{"formula": "silver impurity at the Σ5 (310)[001] symmetric tilt boundary in fcc iridium", "case": "1.07 solute atoms per nm²", "xc": "DFT-PBEsol", "remark": "the same calculation in r2SCAN missed its lab check", "segregation energy at the most stable site, relative to the most stable site in bulk Ir (negative = bound) [eV]": -0.98}
{"formula": "Cl diffusion along the coincidence interface of Ir(111) with bcc Ta(110)", "case": "matched at 6:5 surface cells, rotated by 19.5°, Ta strained by 0.8% and -1.3%", "xc": "DFT-PBEsol", "remark": "the same calculation in r2SCAN missed its lab check; an idealized interface; metastable, as the host can rebuild around the defect", "segregation energy relative to the most stable site in bulk Ir (negative = favourable) [eV]": -1.63}
{"formula": "H diffusion along the coincidence interface of Ir(111) with TiN(001)", "case": "matched at 16:11 surface cells, rotated by 4.3°, TiN strained by 3.6% and 0.3%", "xc": "DFT-PBEsol", "remark": "the same calculation in r2SCAN missed its lab check; an idealized interface", "segregation energy relative to the most stable site in bulk Ir (negative = favourable) [eV]": -0.79}